Calculated properties

At the LAK on r2SCAN geometries level, a Ga atom (bonded to 6 O; 3.94 Å from the defect) at an O vacancy (charge +2; the missing O was bonded to 3 Ga; nearest metals Ga at 1.9 Å, Ga at 2.6 Å, Ga at 2.8 Å, Ga at 3.0 Å and Ga at 3.0 Å) in a-Ga-Zn-O (cation ratio Ga:Zn = 5:1) (remark: such values missed their lab check; a learned potential made the glass; includes a lasting rearrangement of the glass) shows a C_Q(⁷¹Ga) of 15.1 MHz.
At the HSE06 on r2SCAN geometries level, a Ga atom (bonded to 4 O; 3.58 Å from the defect) at an O vacancy with one H 4.3 Å away (charge +1; as H on metal; the missing O was bonded to 1 In and 2 Ga; the metals nearest to the vacant site are Ga at 1.9 Å, In at 2.0 Å, Ga at 2.3 Å, In at 2.9 Å and Ga at 3.5 Å) in a-In-Ga-O (cation ratio In:Ga = 1:2) (remark: such values missed their lab check; a learned potential made the glass) shows a C_Q(⁷¹Ga) of -20.5 MHz.
At the r²SCAN level, a Ga atom (bonded to 4 O; 2.47 Å from the defect) at interstitial H (charge +1; as a hydroxyl; nearest metals Ga at 2.4 Å, Ga at 2.5 Å, In at 2.5 Å, Ga at 2.7 Å and Ga at 3.3 Å) in amorphous In-Ga oxide (In:Ga = 1:5) (remark: such values missed their lab check; a learned potential made the glass) shows a C_Q(⁷¹Ga) of 12.0 MHz and a quadrupolar asymmetry of 0.40.
According to HSE06 on r2SCAN geometries, a Ga atom (with a share of the trapped electrons; neighbours O at 1.88, 1.99, 2.09 and 2.12 Å; nearest metal Ga at 2.52 Å; 2.5 Å from the defect) at interstitial H (charge -1; as a hydroxyl; nearest metals Ga at 2.4 Å, Ga at 2.5 Å, Ga at 2.6 Å, Ga at 2.8 Å and Zn at 3.0 Å) in amorphous Ga-Zn oxide (Ga:Zn = 2:1) (remark: such values missed their lab check; a learned potential made the glass; metals trap two of the electrons; includes a lasting rearrangement of the glass) has a C_Q(⁷¹Ga) of -23.8 MHz and a quadrupolar asymmetry of 0.38.
According to LAK on r2SCAN geometries, a Ga atom (with a share of the trapped electrons; neighbours O at 1.91, 2.01, 2.01, 2.09 and 2.13 Å; nearest metal Ga at 2.73 Å; 1.72 Å from the defect) at an O vacancy (charge 0; the missing O was bonded to 4 Ga; nearest metals Ga at 1.2 Å, Ga at 1.7 Å, Ga at 2.2 Å, Ga at 2.5 Å and Ga at 3.5 Å) in a-Ga2O3 (remark: such values missed their lab check; a learned potential made the glass) has a C_Q(⁷¹Ga) of -5.1 MHz and a quadrupolar asymmetry of 0.54.